{"formula": "gaseous InBr2", "case": "name: indium dibromide", "xc": "G0W0@ωB97X-D3(BJ)//ωB97X-D3(BJ)", "remark": "not checked against measurements", "negative of the energy of occupied level 1 relative to vacuum, counted from the highest, degenerate levels grouped [eV]": 8.8, "negative of the energy of occupied level 2 relative to vacuum, counted from the highest, degenerate levels grouped [eV]": 10.7, "negative of the energy of occupied level 3 relative to vacuum, counted from the highest, degenerate levels grouped [eV]": 11.0, "negative of the energy of occupied level 4 relative to vacuum, counted from the highest, degenerate levels grouped [eV]": 11.2, "negative of the energy of occupied level 5 relative to vacuum, counted from the highest, degenerate levels grouped [eV]": 11.3, "negative of the energy of occupied level 6 relative to vacuum, counted from the highest, degenerate levels grouped [eV]": 12.0}
{"formula": "gaseous Ti(SH)3", "case": "name: tris(sulfanyl)titanium", "xc": "G0W0@ωB97X-D3(BJ)//ωB97X-D3(BJ)", "remark": "not checked against measurements", "negative of the energy of occupied level 1 relative to vacuum, counted from the highest, degenerate levels grouped [eV]": 8.7, "negative of the energy of occupied level 2 relative to vacuum, counted from the highest, degenerate levels grouped [eV]": 10.2, "negative of the energy of occupied level 3 relative to vacuum, counted from the highest, degenerate levels grouped [eV]": 10.9, "negative of the energy of occupied level 4 relative to vacuum, counted from the highest, degenerate levels grouped [eV]": 11.7, "negative of the energy of occupied level 5 relative to vacuum, counted from the highest, degenerate levels grouped [eV]": 11.7, "negative of the energy of occupied level 6 relative to vacuum, counted from the highest, degenerate levels grouped [eV]": 14.1}
{"formula": "gaseous GeF4(PH3)", "case": "name: tetrafluoro(phosphine)germanium", "xc": "G0W0@ωB97X-D3(BJ)//ωB97X-D3(BJ)", "negative of the energy of occupied level 1 relative to vacuum, counted from the highest, degenerate levels grouped [eV]": 11.8, "negative of the energy of occupied level 2 relative to vacuum, counted from the highest, degenerate levels grouped [eV]": 14.5, "negative of the energy of occupied level 3 relative to vacuum, counted from the highest, degenerate levels grouped [eV]": 15.1, "negative of the energy of occupied level 4 relative to vacuum, counted from the highest, degenerate levels grouped [eV]": 15.3, "negative of the energy of occupied level 5 relative to vacuum, counted from the highest, degenerate levels grouped [eV]": 15.5, "negative of the energy of occupied level 6 relative to vacuum, counted from the highest, degenerate levels grouped [eV]": 16.0}
{"formula": "gaseous SiClBr", "case": "name: bromochlorosilylene", "xc": "G0W0@ωB97X-D3(BJ)//ωB97X-D3(BJ)", "negative of the energy of occupied level 1 relative to vacuum, counted from the highest, degenerate levels grouped [eV]": 9.9, "negative of the energy of occupied level 2 relative to vacuum, counted from the highest, degenerate levels grouped [eV]": 11.1, "negative of the energy of occupied level 3 relative to vacuum, counted from the highest, degenerate levels grouped [eV]": 11.4, "negative of the energy of occupied level 4 relative to vacuum, counted from the highest, degenerate levels grouped [eV]": 12.9, "negative of the energy of occupied level 5 relative to vacuum, counted from the highest, degenerate levels grouped [eV]": 13.7, "negative of the energy of occupied level 6 relative to vacuum, counted from the highest, degenerate levels grouped [eV]": 16.8}